{"compound": "amorphous InGaZnO4 of low density (5.53 g/cm³)", "system": "Ga atom (neighbours O at 1.88, 1.89, 1.92, 1.95 and 2.00 Å; nearest metal In at 2.90 Å), defect-free, quenched sample 3", "method": "r2SCAN ΔSCF", "remark": "not checked against measurements; a learned potential made the glass", "ΔE_B(Ga 2p) with respect to the pristine-film Ga average [eV]": 0.14}
{"compound": "H interstitial in amorphous In-Ga-Zn-O (In:Ga:Zn = 2:1:3)", "system": "realization no. 4 of the 162-atom cell", "method": "HSE06 (relaxed in HSE06)", "remark": "a learned potential made the glass; not checked against measurements; the RPA puts such levels lower in energy", "E_c − E(+1/-1) between the ground-state sites of the two charge states (q = -1: hydride only) [eV]": -1.04, "CTL (+1/-1) depth from the CBM, most stable site at each charge [eV]": -0.67}
{"compound": "V_O + N near the interface of a-Al₂O₃ on a-InGaZnO₄", "system": "within non-crystalline Al₂O₃, 2.0 Å from interface no. 2", "method": "HSE06", "remark": "one site in one model; its depth differs with its charge", "spin-only total magnetic moment of the supercell, charge state +1 [μ_B]": 0.00, "shortest bond distance from the N atom, to a neighbouring O, charge state +1 [angstrom]": 1.57, "atomic charge of N in the intrinsic atomic orbital basis, charge state +1 [e]": -0.70}
{"compound": "amorphous HfO₂ with 6.7×10¹⁴ OH/cm²", "system": "reaction O-H* + Hf(NEtMe)4 → O-Hf(NEtMe)3* + HNEtMe (Hf(NEtMe)4 = tetrakis(ethylmethylamido)hafnium) at a full inhibitor layer of (dimethylamino)trimethylsilane (bound by SiMe3(NMe2) + H* → SiC3H9* + C2H7N; 2.5 per nm²), less one molecule per cell,, surface cell area 1.19 nm²", "method": "r2SCAN+rVV10", "remark": "one patch of a glass that a learned potential made", "Bader charge on the reacting H atom in the transition state [e]": 0.55, "Bader charge on the reacting Hf atom in the transition state [e]": 2.50, "Bader charge on the reacting N atom in the transition state [e]": -1.25}
{"compound": "amorphous WO₃ with 4.1 OH/nm² (model of the native oxide on W)", "system": "reaction C4H9S* + H2O → BuSH + OH* at a full inhibitor layer of butanethiol (bound by BuSH + OH* → C4H9S* + H2O; 4.1 per nm²), surface cell area 1.46 nm², p = 10 Pa", "method": "transition-state theory on rev-vdW-DF2//r2SCAN+rVV10", "remark": "r2SCAN+rVV10 missed its lab check on layers' densities and losses; an approximate top, which may be no true saddle; one patch of a glass that a learned potential made; the loss may only thin the layer; with estimated vibrations", "log10 of the net rate per site in s⁻¹ at 150 °C, ignoring competing reactions": -9.8, "log10 of the net rate per site in s⁻¹ at 250 °C, ignoring competing reactions": -7.3, "log10 of the net rate per site in s⁻¹ at 350 °C, ignoring competing reactions": -5.6, "log10 of the net rate per site in s⁻¹ at 450 °C, ignoring competing reactions": -4.3}
{"compound": "Si₂N₂O (disilicon dinitride oxide)", "space_group": "Cmc2₁, #36", "system": "point defect Fe_{Si}, minimum-energy configuration at every charge state", "method": "r²SCAN", "remark": "not checked against measurements", "(2-/-) level relative to the valence band maximum [eV]": 4.27, "shift per unit pressure of the (-1/-2) defect level measured from the valence band edge, E_T − E_V [meV/GPa]": 27, "pressure coefficient of E_C − ε(-1/-2) [meV/GPa]": 39}
{"compound": "hydroxylated (1-102) surface of α-Al₂O₃ with OH coverages of 4.1 nm⁻² (terminal) and 4.1 nm⁻² (bridging)", "system": "surface O atom (bonded to H and 3 Al; donating an H bond to O; 1.3 Å below the surface's top heavy atom; one of 5 alike)", "method": "PBEsol ΔSCF on r2SCAN+rVV10 geometries", "O 1s core-electron binding energy (CEBE) relative to vacuum after calibration to a single measured line [eV]": 537.20, "O 1s core-level shift with respect to the substrate line [eV]": 1.33}
{"compound": "B substituting for one Si atom at a depth of 5.3 Å in Si-terminated ZrSi₂(021)", "system": "axes c < a < b", "method": "BEEF-vdW on rescaled rev-vdW-DF2 geometries", "remark": "the same calculation in rev-vdW-DF2 missed its lab check on pure metals", "reaction energy of B-for-Si substitution by BH₃ gas, with 3/2 H₂(g) and solid Si as by-products [eV]": 0.96}
{"compound": "isolated system of one neutral lithium atom and one neutral cobalt atom", "system": "zero of energy at infinitely separated atoms, lowest electronic state obtained", "method": "scalar-relativistic r2SCAN", "remark": "not checked against measurements", "two-body interaction energy at 0.3 Å separation [eV]": 706.8, "two-body interaction energy at 0.35 Å separation [eV]": 476.0, "two-body interaction energy at 0.4 Å separation [eV]": 333.2, "two-body interaction energy at 0.45 Å separation [eV]": 241.0}
{"compound": "CH₃N(CH)CH₃(a) → CH₃N(C)CH₃(a) + H(a) on the Co(0001) facet", "method": "rev-vdW-DF2", "remark": "not checked against measurements", "energy change of the surface reaction, each species adsorbed on its own [eV]": -0.71}
{"compound": "bare Ru(0001) slab", "system": "reaction [C6H17N2Si]* + Ru(chd)(CO)3 → [C6H17N2Si]Ru(chd)(CO)2* + CO (Ru(chd)(CO)3 = tricarbonyl(1,3-cyclohexadiene)ruthenium) at a full inhibitor layer of bis(dimethylamino)dimethylsilane (bound by SiMe2(NMe2)2 → SiC6H17N2* + ½ H2; 1.9 per nm²), surface cell area 1.57 nm²", "method": "rev-vdW-DF2//r2SCAN+rVV10", "remark": "not checked against measurements; a spectator ligand has slipped on or left its metal; from a constrained structure, not a true saddle; the true top may be higher", "transition-state energy relative to the separated reactants [eV]": 1.56, "activation barrier from the adsorbed state [eV]": 2.04}
{"compound": "B1 magnesium oxide", "system": "point defect C_{O}, charge +3, spin 1/2, about Cs symmetry, nucleus: Mg with 6 O at 1.99 to 2.15 Å and 1 C at 2.40 Å, 2.4 Å from the atom with the most spin", "method": "r2SCAN on HSE06 geometries", "remark": "this charge is never the stable one", "²⁵Mg quadrupolar coupling constant C_Q [MHz]": 1.92, "Voronoi spin population of the atom [electrons]": 0.002}
{"compound": "(110) face of molybdenum with 0.5 monolayer of atomic oxygen in a (2×1) superstructure on threefold-coordinated hollow sites", "system": "reaction WF6 → WF5* + F* (dissociative adsorption), 1.12 nm² supercell", "method": "r2SCAN+rVV10", "remark": "a structure isn't fully relaxed", "Bader charge on the reacting Mo atom in the transition state [e]": 0.56, "Bader charge on the reacting O atom in the transition state [e]": -1.18, "Bader charge on the reacting W atom in the transition state [e]": 3.28, "Bader charge on the reacting F atom in the transition state [e]": -0.72}
{"compound": "amorphous indium-zinc oxide (2:1 In:Zn)", "system": "O atom (bonded to 2 In and 1 Zn at 1.91 to 2.15 Å), non-defective cell, melt-quench realization 2", "method": "HSE06 on r2SCAN geometries", "remark": "such values missed their lab check; a learned potential made the glass", "¹⁷O quadrupolar coupling constant C_Q [MHz]": 4.86}
{"compound": "O adsorbed on clean W(110), coverage 4.7 nm⁻²", "system": "reaction H2O(g) → O(surface) + H2(g), 0.85 nm² supercell", "method": "rev-vdW-DF2//r2SCAN+rVV10", "remark": "r2SCAN+rVV10 missed its lab check", "mean energy change of the reaction on going from zero to this coverage [eV]": -1.93}
{"compound": "bixbyite In2O3", "space_group": "Ia-3", "system": "C migration by the interstitial mechanism, path: the lowest for long-range travel, charge +4", "method": "r²SCAN", "remark": "a rival form or path lies close; not checked against measurements", "migration volume (positive if pressure raises the barrier) [Å3]": -1.2, "dE_m/dε for in-plane biaxial strain, (001) plane (ε > 0 in tension, min. over orientations) [meV/%]": -74, "strain derivative of the migration barrier for biaxial strain in the (001) plane (tensile positive), maximum over orientations [meV/%]": 67, "min. dE_m/dε over orientations (uniaxial stress ∥ [110], tensile ε > 0) [meV/%]": -51, "highest change in migration barrier per unit tensile strain over all orientations, uniaxial stress along [110] [meV/%]": 96}